First-principles data

- Ru4GeSi3 (R3), -2% biaxial strain in the (0001) plane: DFT-PBEsol mean atomic volume 12.9 Å³/atom